Calculated properties

Formula & System & Functional & Remark & Result \\
\hline
clean hexagonal La$_2$O$_3$(0001) & Cl atom (bonded to Mo, and to La of the surface) of intact adsorbed MoO2Cl2, adsorbate coverage of 0.83 per nm² & r2SCAN ΔSCF on r2SCAN+rVV10 geometries & not checked against measurements & initial-state part of the Cl 2p3/2 shift (relative to Cl bonded to Mo in gaseous MoO2Cl2) -2.10 eV \\
bare NiSi(010), in the setting Pnma, whose b is the shortest axis & Cl atom (bonded to Ta; Cl-Ta 2.35 Å) of intact adsorbed TaCl5, coverage 0.89 per nm² & r2SCAN ΔSCF on r2SCAN+rVV10 geometries & not checked against measurements; the thin slab distorts; the surface is metastable, as it has a lower form; at best metastable, as a reacted form is lower & initial-state part of the Cl 2p3/2 shift (relative to Cl bonded to Ta in gaseous TaCl5, a mean over 5 such atoms, after adding the adsorbate-free surface's work function) -1.05 eV \\